ligand-exchange reaction TaF5 + Al(N(CH3)2)3 → Ta(N(CH3)2)F4 + Al(N(CH3)2)2F in the gas phase by ωB97X-D3(BJ) -> length of the reacting Ta–F bond in the first reactant 1.85 Å, first-reactant Mayer bond order for the Ta–F bond that undergoes reaction 1.07, Ta partial charge in the first reactant (Hirshfeld scheme) 1.04 e, bond distance d(Al–N) (reactant 2, reacting bond) 1.78 Å, MBO of the reacting Al–N bond in reactant 2 1.11, Hirshfeld atomic charge q(Al) in the second reactant 0.58 e
gaseous TaFCl4, name: tetrachlorofluorotantalum by ωB97X-D3(BJ) -> Ta-F internuclear distance 1.875 Å, shortest central atom–ligand distance d(Ta–Cl) 2.268 Å, maximum centre-to-ligand Ta–Cl distance 2.312 Å, minimum bond angle θ(Cl–Ta–Cl) 91 °, largest ∠Cl–Ta–Cl 120 °, minimum bond angle θ(Cl–Ta–F) 89 °
product complex in the TaF4 + SiH3F abstraction channel of the gas-phase TaF5 + SiH3 reaction, calculated as a doublet by ωB97X-D3(BJ) -> Ta–F separation for the bond that undergoes scission in the reaction 2.38 Å, Mayer bond order of the Ta–F bond broken in the reaction 0.17, Si–F separation for the bond created by the reaction 1.65 Å, Si–F Mayer BO (bond made in the reaction) 0.85
gaseous TaF2(OH)⁻, doublet, anion of: difluoro(hydroxo)tantalum by ωB97X-D3(BJ) -> central atom–ligand distance d(Ta–F) 1.916 Å, Ta-O internuclear distance 1.963 Å, F-Ta-F bond angle 147 °, minimum bond angle θ(F–Ta–O) 106 °, largest angle subtended at Ta by F and O 107 °
reactant complex (RC) for the ligand-exchange reaction TaF5 + SiH2Cl2 → TaHF4 + SiHCl2F in the gas phase, 2S+1 = 1 by ωB97X-D3(BJ) -> Ta–F separation for the bond that undergoes scission in the reaction 1.90 Å, Mayer bond order of the Ta–F bond broken in the reaction 0.92, Si–H separation for the bond that undergoes scission in the reaction 1.47 Å, Mayer bond order of the Si–H bond broken in the reaction 0.95, Ta–H separation for the bond created by the reaction 3.68 Å, Ta–H Mayer BO (bond made in the reaction) 0.00
gas-phase formation of TaF4I and HF from TaF5 and HI by protonolysis by ωB97X-D3(BJ) -> length of the reacting Ta–F bond in the first reactant 1.85 Å, first-reactant Mayer bond order for the Ta–F bond that undergoes reaction 1.07, Ta partial charge in the first reactant (Hirshfeld scheme) 1.04 e, bond distance d(H–I) (reactant 2, reacting bond) 1.61 Å, MBO of the reacting H–I bond in reactant 2 0.99
gaseous TaF3Cl⁺, singlet, cation of: chlorotrifluorotantalum by ωB97X-D3(BJ) -> central atom–ligand distance d(Ta–F) 1.807 Å, Ta-Cl internuclear distance 2.197 Å, angle between the Ta–Cl and Ta–F bonds 109 °, F-Ta-F bond angle 110 °
gas-phase formation of Ta(OOH)F4 and HF from TaF5 and H2O2 by protonolysis by ωB97X-D3(BJ) -> length of the reacting Ta–F bond in the first reactant 1.85 Å, first-reactant Mayer bond order for the Ta–F bond that undergoes reaction 1.07, Ta partial charge in the first reactant (Hirshfeld scheme) 1.04 e, bond distance d(H–O) (reactant 2, reacting bond) 0.97 Å, MBO of the reacting H–O bond in reactant 2 0.98
gaseous TaF5⁻, doublet, anion of: tantalum pentafluoride by ωB97X-D3(BJ) -> central atom–ligand distance d(Ta–F) 1.944 Å, minimum bond angle θ(F–Ta–F) 83 °, largest ∠F–Ta–F 157 °
gaseous TaF3, name: tantalum trifluoride by ωB97X-D3(BJ) -> central atom–ligand distance d(Ta–F) 1.845 Å, F-Ta-F bond angle 120 °
pre-reaction complex of the gas-phase insertion TaF5 + SiF2 → Ta(SiF3)F4, 2S+1 = 1 by ωB97X-D3(BJ) -> Ta–F separation for the bond that undergoes scission in the reaction 2.09 Å, Mayer bond order of the Ta–F bond broken in the reaction 0.47, Ta–Si separation for the bond created by the reaction 3.17 Å, Ta–Si Mayer BO (bond made in the reaction) 0.05, Si–F separation for the bond created by the reaction 1.88 Å, Si–F Mayer BO (bond made in the reaction) 0.53
product adduct in the gas-phase ligand-exchange reaction of TaF5 with Si2H6 to give TaHF4 and SiH3SiH2F, 2S+1 = 1 by ωB97X-D3(BJ) -> Ta–F separation for the bond that undergoes scission in the reaction 2.29 Å, Mayer bond order of the Ta–F bond broken in the reaction 0.23, Si–H separation for the bond that undergoes scission in the reaction 2.57 Å, Mayer bond order of the Si–H bond broken in the reaction 0.03, Ta–H separation for the bond created by the reaction 1.78 Å, Ta–H Mayer BO (bond made in the reaction) 0.92